Q: What does rev-vdW-DF2 give for Al(CH<sub>3</sub>)F<sub>2</sub>/Mo(321) (remark: this method missed its lab check)?
A: The surface binding energy of the adsorbate, E<sub>b</sub> (negative if bound) is -2.40 eV and the formation energy w.r.t. Al(s) + CH<sub>4</sub>(g) + HF(g) + H<sub>2</sub>(g) is -4.45 eV.

Q: What does HSE give for an N vacancy in the interfacial region of pseudomorphic Al<sub>0.25</sub>Ga<sub>0.75</sub>N on GaN(0001) (3.6 Å into the GaN from interface 2, the N face, (000-1), of GaN against Al0.25Ga0.75N, at a site bonded to 4 Ga) (remark: one site in one model; a metastable level; this method missed its lab check)?
A: The thermodynamic charge transition level ε(+3/+2) referenced to the GaN valence band maximum is 0.53 eV, the trap level (+3/+2) below E<sub>C</sub> of GaN is 2.68 eV, the thermodynamic charge transition level ε(+3/+2) referenced to the Al<sub>0.25</sub>Ga<sub>0.75</sub>N valence band maximum is 0.71 eV, the trap level (+3/+2) below E<sub>C</sub> of Al<sub>0.25</sub>Ga<sub>0.75</sub>N is 3.01 eV, the thermodynamic charge transition level ε(+2/+1) referenced to the GaN valence band maximum is 0.42 eV and the trap level (+2/+1) below E<sub>C</sub> of GaN is 2.79 eV.

Q: What does HSE06 (partly with r²SCAN force constants) + T-matrix and Boltzmann transport give for arsenic on the aluminum site (AsAl) in α-Al<sub>2</sub>O<sub>3</sub> (R-3c, rhombohedral) (charge -2, As relaxed off the site, no free-carrier scattering, 1e20 defects/cm³, averaged over directions) (remark: the same calculation in r2SCAN missed its lab check on dopants that give free carriers; the defect's scattering is probably a little low)?
A: The κ<sub>L</sub> at 200 K is 37.5 W m⁻¹ K⁻¹, the κ<sub>L</sub> at 400 K is 18.6 W m⁻¹ K⁻¹ and the κ<sub>L</sub> at 600 K is 13.2 W m⁻¹ K⁻¹.

Q: What does r²SCAN + T-matrix and Boltzmann transport give for potassium on the silicon site (KSi) in 3C-SiC (F-43m, cubic) (charge +1, 2 unpaired electrons, no free-carrier scattering, 1e20 defects/cm³, 300 K, relaxation-time approximation) (remark: this method missed its lab check on dopants that give free carriers; the defect's scattering is probably a little low; leaves out scattering by the defect's spin or reorientation; may not be converged in the phonon mesh)?
A: The phonon frequency f_50 at 50% of the accumulated κ<sub>ph</sub> is 2.1 THz and the phonon mean free path ℓ at which the normalised accumulated κ is 50% is 2000 nm.

Q: What does HSE give for H interstitial in amorphous InGaZnO<sub>4</sub> (cooling rate 3 K/ps) (remark: a learned potential made the glass; not checked against measurements; the RPA puts such levels lower in energy; some of its traps are shallow in r2SCAN, and may ionise in a larger cell)?
A: The std. dev. over samples of the +1/-1 transition energy level, most stable site for each charge is 0.11 eV.

Task: estimate the optB88-vdW//r²SCAN+rVV10 result for the reaction O-H* + BuCN → O-(BuCN·H)* (BuCN = pentanenitrile) on methylated amorphous SiO2 (a model of SiOCH), with 2.8 Si-CH3 and 1.4 OH per nm² (1.45 nm² cell) (remark: not checked against measurements; one patch of a glass that a learned potential made; the slab may have a lower form).
Answer: ΔE<sub>rxn</sub> (separated reactants → adsorbed products, surface annealed) -0.83 eV

Q: What does CCSD(T)//ωB97X-D3(BJ) give for the reaction ZnBrI(g) + e⁻ → ZnBr⁺(g) + I⁻(g) + e⁻ (remark: not checked against measurements)?
A: The thermodynamic energy threshold E<sub>thr</sub> at 0 K is 8.97 eV.

Q: What does r²SCAN give for an O atom (bonded to 2 In and 1 Ga; to 3 In and 1 Ga without the defect; 3.64 Å from the defect) at an O vacancy (charge 0; the missing O was bonded to 3 In; nearest metals In at 1.3 Å, In at 1.9 Å, In at 2.6 Å, In at 3.6 Å and Zn at 3.8 Å) in a-InGaZnO (In:Ga:Zn = 3:1:2) (remark: such values missed their lab check; a learned potential made the glass)?
A: The ¹⁷O quadrupole coupling C_Q (eQV_zz/h) is 3.63 MHz and the η<sub>Q</sub> is 0.31.

Task: estimate the ωB97X-D3(BJ) result for gaseous FeI(CO)2⁻ (triplet, anion of: dicarbonyliodoiron).
Answer: ZPE correction 0.427 eV, lowest harmonic vibrational frequency 54 cm^-1 and ω<sub>max</sub> (harmonic) 2019 cm^-1

Task: estimate the HSE06-D3(BJ)//r²SCAN+rVV10 result for the etch step (*Si)GeH2F + HF(g) → *SiH + GeH2F2(g) (HF breaking the last Ge-Si back bond) on Si(111) with every top Si atom bearing a single H (1.15 nm² cell) (remark: r2SCAN+rVV10 missed its lab check on barriers).
Answer: activation energy from the adsorbed state 1.99 eV, TS energy relative to separated reactants 1.60 eV and reverse activation energy from the adsorbed products 1.72 eV

Q: What does r²SCAN give for an O atom (bonded to 1 In, 1 Ga and 1 Zn; 3.94 Å from the defect) at an O vacancy holding one H (charge -1; as H on metal; the missing O was bonded to 3 In and 1 Ga; nearest metals In at 2.2 Å, In at 2.2 Å, Ga at 2.6 Å, In at 2.9 Å and In at 3.0 Å) in amorphous In-Ga-Zn oxide (In:Ga:Zn = 4:1:1) (remark: not checked against measurements; a learned potential made the glass; metals trap two of the electrons, and in HSE06 such forms are almost never as stable as charge +1; includes a lasting rearrangement of the glass; without the cell's charged background, about 0.2 eV higher per unit of positive charge; with the core hole its sign may differ)?
A: The ΔE<sub>B</sub>(O 1s, initial state) with respect to the pristine-film O average is 0.50 eV and the initial-state contribution to the O 1s binding energy shift, referenced to the same atom with no defect present is 0.05 eV.

Q: What does PBE0-D3(BJ)//ωB97X-D3(BJ) give for the gas-phase ion-pair formation e⁻ + GeF → Ge⁺ + F⁻ + e⁻ (remark: not checked against measurements)?
A: The thermodynamic energy threshold E<sub>thr</sub> at 0 K is 9.78 eV.